Simulation summary

Mg2ZnP2 in P3m1 by G0W0@r2SCAN, before the exciton -> computed QP gap E_g (G₀W₀, no e–h interaction) 1.89 eV
In2O(PO4) in P-1 by G0W0@r2SCAN, before the exciton -> computed QP gap E_g (G₀W₀, no e–h interaction) 4.06 eV
Ba3AlSb3 in Cmce by G0W0@r2SCAN, before the exciton -> computed QP gap E_g (G₀W₀, no e–h interaction) 1.25 eV
Li3BiO4 in P2/c by G0W0@r2SCAN, before the exciton -> computed QP gap E_g (G₀W₀, no e–h interaction) 3.71 eV
MgZn2Te3 in Cc by G0W0@r2SCAN, before the exciton -> computed QP gap E_g (G₀W₀, no e–h interaction) 3.00 eV
ZrGe2O6 in P42/mnm by G0W0@r2SCAN, before the exciton -> computed QP gap E_g (G₀W₀, no e–h interaction) 5.02 eV
MgBeSe2 in I-42d by G0W0@r2SCAN, before the exciton -> computed QP gap E_g (G₀W₀, no e–h interaction) 4.54 eV
Sc2Ti2O7 in C2/m by G0W0@r2SCAN, before the exciton -> computed QP gap E_g (G₀W₀, no e–h interaction) 5.97 eV